Compound; Symmetry; Method; Average volume per atom [Å³/atom]
monoclinic ordered TeI₀.₅Br₀.₅; Cm, #8; r2SCAN+rVV10; 37.2
rhombohedral RbPbO₂; R3̄m, #166; r2SCAN meta-GGA; 18.2